- bare Ru(0001) surface, Cl atom (bonded to 3 Ru of the surface; one of 2 alike) of reacted SOCl2 (split into OS (on Ru) and 2 × Cl (on Ru)), coverage = 0.99/nm2: PBEsol ΔSCF on r2SCAN+rVV10 geometries (remark: not checked against measurements; other products may be lower) Cl 2p3/2 binding energy shift relative to Cl bonded to S in gas-phase SOCl$_{2}$ (work function of the adsorbate-free surface added) -2.30 eV
- N2H4 adsorbed on N/Ti-terminated TiN(100): rev-vdW-DF2 (remark: this method missed its lab check) adsorbate binding energy (negative = attractive) -1.09 eV, ΔE$_{form}$ (ref. NH$_{3}$(g) and H$_{2}$(g)) 0.81 eV